Computed values

Task: estimate the RPBE on rescaled r2SCAN geometries result for one hydrogen atom introduced into the amorphous Ti$_{35}$Si$_{22}$N$_{43}$ structure (mean over cells, most stable site half filled in equilibrium with ideal H2 gas) (remark: not checked against measurements; a learned potential made the glass).
Answer: common logarithm of the gas pressure p (bar) at 25 °C 1.5, common logarithm of the gas pressure p (bar) at 100 °C 2.6 and common logarithm of the gas pressure p (bar) at 400 °C 4.5

Q: What does RPBE on rescaled r2SCAN geometries give for one hydrogen atom introduced into the amorphous W$_{2}$N structure (mean over cells, most stable site half filled in equilibrium with ideal H2 gas) (remark: not checked against measurements; the glass itself settled at a site, which makes this unsure; a learned potential made the glass)?
A: The common logarithm of the gas pressure p (bar) at 25 °C is 3.6, the common logarithm of the gas pressure p (bar) at 100 °C is 4.2 and the common logarithm of the gas pressure p (bar) at 400 °C is 5.5.

Task: estimate the RPBE on rescaled r2SCAN geometries result for one oxygen atom introduced into the amorphous Ta$_{4}$N$_{5}$ structure (mean over cells, most stable site half filled in equilibrium with ideal triplet O2 gas) (remark: not checked against measurements; a most stable site has a host atom moved to another place, and a lower one may have been missed; a learned potential made the glass).
Answer: common logarithm of the gas pressure p (bar) at 25 °C -114.0, common logarithm of the gas pressure p (bar) at 100 °C -89.2 and common logarithm of the gas pressure p (bar) at 400 °C -45.3

Task: estimate the RPBE on rescaled r2SCAN geometries result for an extra Cl atom in amorphous Ti35Si22N43 (mean over cells, most stable site half filled in equilibrium with ideal Cl2 gas) (remark: not checked against measurements; a most stable site has a host atom moved to another place, and a lower one may have been missed; the glass itself settled at a site, which makes this unsure; a learned potential made the glass).
Answer: common logarithm of the gas pressure p (bar) at 25 °C -21.3, common logarithm of the gas pressure p (bar) at 100 °C -15.2 and common logarithm of the gas pressure p (bar) at 400 °C -4.5

Task: estimate the RPBE on rescaled r2SCAN geometries result for one oxygen atom introduced into the amorphous TaC structure (mean over cells, most stable site half filled in equilibrium with ideal triplet O2 gas) (remark: not checked against measurements; the glass itself settled at a site, which makes this unsure; a most stable site has a host atom moved to another place, and a lower one may have been missed; a learned potential made the glass).
Answer: common logarithm of the gas pressure p (bar) at 25 °C -97.4, common logarithm of the gas pressure p (bar) at 100 °C -75.9 and common logarithm of the gas pressure p (bar) at 400 °C -37.9

Task: estimate the PBEsol on rescaled r2SCAN geometries result for one chlorine atom introduced into the amorphous Ru$_{50}$Ta$_{50}$ structure (mean over cells, most stable site half filled in equilibrium with ideal Cl2 gas) (remark: not checked against measurements; a site's energy may be too low, if the glass itself settled; a learned potential made the glass).
Answer: common logarithm of the gas pressure p (bar) at 25 °C 28.9, common logarithm of the gas pressure p (bar) at 100 °C 24.9 and common logarithm of the gas pressure p (bar) at 400 °C 17.8

Task: estimate the RPBE on rescaled r2SCAN geometries result for one fluorine atom introduced into the amorphous Ti$_{42}$Si$_{8}$N$_{50}$ structure (mean over cells, most stable site half filled in equilibrium with ideal F2 gas) (remark: not checked against measurements; a most stable site has a host atom moved to another place, and a lower one may have been missed; a learned potential made the glass).
Answer: common logarithm of the gas pressure p (bar) at 25 °C -126.2, common logarithm of the gas pressure p (bar) at 100 °C -99.1 and common logarithm of the gas pressure p (bar) at 400 °C -51.3